Calculated properties

Compound & Symmetry & Theory & Result \\
\hline
orthorhombic CuAsS2 & #62 & r2SCAN+rVV10 & average net Bader charge per Cu atom 0.57 e; average net Bader charge per As atom 0.83 e; average net Bader charge per S atom -0.70 e \\
Sc2RhAu & P4/mmm & r²SCAN & average atomic basin volume of scandium from Bader analysis 10.6 Å^3; average atomic basin volume of rhodium from Bader analysis 24.9 Å^3; average atomic basin volume of gold from Bader analysis 26.0 Å^3 \\